When NbCoGa2 (P4/mmm) is calculated with HSE06, the calculated band gap is 0.00 eV. When LaGa3Al (I4mm) is calculated with OFR2, the calculated band gap is 0.00 eV.